{"compound": "reaction Al(hfac)* → Al* + hfac* on Rh(100)", "system": "hfac: hexafluoroacetylacetonate", "method": "r²SCAN+rVV10//rev-vdW-DF2", "remark": "this method puts whole depositions too far uphill", "surface reaction energy ΔE, each adsorbate in its own cell [eV]": 0.47}
{"compound": "monoclinic HfO2", "system": "Ti–Si defect pair (Ti_Hf–Si_Hf), charge -1, spin 1/2, about C1 symmetry, nucleus: O with 1 Ti at 2.07 Å and 3 Hf at 2.17 to 2.26 Å, 2.07 Å from the atom with the most spin", "method": "PBEsol on HSE06 geometries", "remark": "the sign means little, as η is near 1", "¹⁷O CQ [MHz]": 0.72}